Calculated properties

| Compound | Symmetry | System | Method | Remark | Result | experimental value |
|---|---|---|---|---|---|---|
| fcc metallic rhodium | - | (001)-oriented surface, 9.6 Å film | PW91 | doubtful: it includes the strain energy of another functional's geometry | surface energy 2.31 J/m² | - |
| Na3As-type sodium antimonide | - | - | LDA | - | energy of formation -0.46 eV per atom | formation enthalpy = -197.6 kJ/mol, or -0.512 eV/atom |
| Ca2InN | Cmcm | (001) surface, 10.0 Å film | PET-OMat-S (machine-learned potential) | - | surface energy 0.53 J/m² | - |
| Ni2Au | C2/m, No. 12 | (100)-oriented surface, 6.5 Å film | GGA-PBE | - | surface energy 0.93 J/m² | - |